Calculated properties

Within r2SCAN+rVV10, the reaction O-SiH3* + N2O → O-SiH2(OH)* + N2 (oxidant's insertion; following O-H* + SiH3(NiPr2) → O-SiH3* + HNiPr2; the grafted Si is bonded to one O of the surface) on α-cristobalite SiO2(101) with single silanols (one OH per surface Si) at 4.9 per nm² (1.63 nm² slab cell) is found to have a Si-O distance at the transition state (a bond that the reaction forms) of 2.71 Å, a H-O distance at the transition state (a bond that the reaction forms) of 1.37 Å, a Si-H distance at the transition state (a bond that the reaction breaks) of 1.57 Å, a O-N distance at the transition state (a bond that the reaction breaks) of 1.56 Å and a lower bound on the transition state's imaginary frequency of 962 cm-1.